First-principles data

- SnCu2Sb in R3m, lattice parameters set to Au2SnSb values: r2SCAN (remark: doubtful: a control may not isolate what it is meant to, or may not be quite as described) density of states N(E) averaged over approximately EF ± 0.2 eV 0.427 states/eV per atom, average Fermi velocity 6.926 10⁵ m/s, direction-averaged ωp 5.098 eV, in-plane Drude plasma frequency 5.763 eV, ħω_p,c 3.394 eV, orientationally averaged ρλ figure of merit 15.12 10⁻¹⁶ Ω m²
- V2ZrB6 in P6/mmm, lattice parameters set to NbV2B6 values: MS2 density of states N(E) averaged over approximately EF ± 0.2 eV 0.345 states/eV per atom
- AgWNbTi in Pmmm: rev-vdW-DF2 density of states N(E) averaged over approximately EF ± 0.2 eV 0.893 states/eV per atom, average Fermi velocity 3.735 10⁵ m/s
- Ag4SrP2 in R-3m: r2SCAN density of states N(E) averaged over approximately EF ± 0.2 eV 0.072 states/eV per atom
- Nb3Mo4 in R3m: r2SCAN density of states N(E) averaged over approximately EF ± 0.2 eV 0.529 states/eV per atom
- AgIrRu2 in Pmmm: optB88-vdW density of states N(E) averaged over approximately EF ± 0.2 eV 1.219 states/eV per atom, average Fermi velocity 3.290 10⁵ m/s
- CoScC2 in P4/nmm: optB88-vdW density of states N(E) averaged over approximately EF ± 0.2 eV 0.173 states/eV per atom
- TiTa2ZrB4 in Pmm2: HSE06 density of states N(E) averaged over approximately EF ± 0.2 eV 0.269 states/eV per atom
- PbSi2Ge3 in Imm2, on the lattice of SnSi2Ge3: PBEsol density of states N(E) averaged over approximately EF ± 0.2 eV 0.068 states/eV per atom
- Cu2YGe2 in I4/mmm: LDA density of states N(E) averaged over approximately EF ± 0.2 eV 0.234 states/eV per atom
- Au2MgCaBa in I-4m2: MS2 density of states N(E) averaged over approximately EF ± 0.2 eV 0.626 states/eV per atom
- MoHf2CN2 in Imm2: HISS density of states N(E) averaged over approximately EF ± 0.2 eV 0.274 states/eV per atom
- Al2Pt2LaSc in P-3m1, external pressure of 8 GPa: HSE06 density of states N(E) averaged over approximately EF ± 0.2 eV 0.431 states/eV per atom
- Al2ZnCuAu2Hf2 in P-4m2: WC density of states N(E) averaged over approximately EF ± 0.2 eV 0.341 states/eV per atom
- B2 ZnLu: r2SCAN density of states N(E) averaged over approximately EF ± 0.2 eV 0.638 states/eV per atom, average Fermi velocity 5.368 10⁵ m/s
- TlAgSe2 in R-3m, (11-20)-plane biaxial strain: +1.2%: HSE06 density of states N(E) averaged over approximately EF ± 0.2 eV 0.409 states/eV per atom, average Fermi velocity 4.911 10⁵ m/s, strain-induced change in total energy 1.360 meV atom⁻¹, direction-averaged in-plane stress σip (positive for tension) 0.828 GPa
- IrVO4 in Cmmm, lattice parameters set to RuIrO4 values: TPSS density of states N(E) averaged over approximately EF ± 0.2 eV 0.590 states/eV per atom, spin polarization ratio near the Fermi energy 43.15 %, highest spin magnetic moment among all atomic sites 0.920 μB
- Co2NiGe2 in P3m1: LDA density of states N(E) averaged over approximately EF ± 0.2 eV 0.827 states/eV per atom
- Mn5Al2 in R-3m: PBEsol (remark: doubtful) density of states N(E) averaged over approximately EF ± 0.2 eV 0.942 states/eV per atom, spin polarization ratio near the Fermi energy 40.07 %, Hill shear modulus 95.40 GPa, E_VRH 246.5 GPa, elastic tensor component C11 328.3 GPa, elastic tensor component C12 102.9 GPa
- GaBaGe in P-6m2: OFR2 density of states N(E) averaged over approximately EF ± 0.2 eV 0.449 states/eV per atom, average Fermi velocity 5.498 10⁵ m/s
- Zr3S3SeTe2 in Cm, +1.5% biaxial strain in the (001) plane: LDA density of states N(E) averaged over approximately EF ± 0.2 eV 0.433 states/eV per atom
- AgSb3S6 in P-1, lattice parameters set to AgBi3S6 values: AM05 density of states N(E) averaged over approximately EF ± 0.2 eV 0.487 states/eV per atom
- TiVAl6 in P4/mmm: r²SCAN-L density of states N(E) averaged over approximately EF ± 0.2 eV 0.345 states/eV per atom
- ZrTiAl6 in P-6m2: HSE06 density of states N(E) averaged over approximately EF ± 0.2 eV 0.421 states/eV per atom
- AgZn2Nb in P4/mmm: WC density of states N(E) averaged over approximately EF ± 0.2 eV 0.386 states/eV per atom, average Fermi velocity 6.077 10⁵ m/s
- diindium selenide (In2Se) in R-3m, lattice parameters set to In2S values: SOGGA density of states N(E) averaged over approximately EF ± 0.2 eV 0.358 states/eV per atom
- Y2SiS in I4_1/amd: SCAN+rVV10 density of states N(E) averaged over approximately EF ± 0.2 eV 0.169 states/eV per atom
- SnRh3 in P6_3/mmc: SCAN+rVV10 density of states N(E) averaged over approximately EF ± 0.2 eV 0.758 states/eV per atom
- Zr2C in P-3m1: LDA density of states N(E) averaged over approximately EF ± 0.2 eV 0.739 states/eV per atom, average Fermi velocity 2.839 10⁵ m/s
- Ti3Co in Immm: HSE06 density of states N(E) averaged over approximately EF ± 0.2 eV 0.777 states/eV per atom, average Fermi velocity 3.360 10⁵ m/s
- AlAgPdHf in F-43m, external pressure of 20 GPa: r²SCAN+SOC density of states N(E) averaged over approximately EF ± 0.2 eV 0.340 states/eV per atom, average Fermi velocity 5.496 10⁵ m/s
- HfZrV2Si2 in I4mm: PBEsol density of states N(E) averaged over approximately EF ± 0.2 eV 0.549 states/eV per atom, Hill shear modulus 71.84 GPa, E_VRH 188.7 GPa, elastic tensor component C11 208.4 GPa, elastic tensor component C12 185.4 GPa, elastic tensor component C13 97.82 GPa